Simulation summary

Compound; Symmetry; Theory; Remark; Highest zone-center phonon frequency [cm-1]
monoclinic Bi1 Se5 Y6; C2/m; DFT-PBEsol; without LO-TO splitting; 228
orthorhombic Cr2 Pt8 V1; Immm; MACE-MPA-0 (machine-learned potential); without LO-TO splitting; 232
monoclinic Al2 In2 P1 Sb3; Cm; DFT-PBEsol; without LO-TO splitting; 383
Pb2CdS3; Cmcm; DFT-PBEsol; without LO-TO splitting; 259
tetragonal Br2 Cl4 Cs2 Ir1; I4/mmm; DFT-PBEsol; without LO-TO splitting; 322
cubic Al1 Co2 Si1; Fm-3m; DFT-PBEsol; without LO-TO splitting; 372
orthorhombic Al3 Pt1 Ti2; Cmmm; PET-OMAD-S (machine-learned potential); without LO-TO splitting; 350
Sc4CoCu3; P4/mmm; DFT-PBEsol; without LO-TO splitting; 278
tetragonal Cd4 S5 Sn1; I4/mmm; MACE-MPA-0 (machine-learned potential); without LO-TO splitting; 242
tetragonal Au7 Ge2 In1; I4/mmm; DFT-r2SCAN; without LO-TO splitting; 166
monoclinic B1 Te4 Zr4; C2/m; PET-OMAD-S (machine-learned potential); without LO-TO splitting; 567
tetragonal Au3 Ca2 Sr1; P4/mmm; PET-MAD-S 1.6 (machine-learned potential); without LO-TO splitting; 202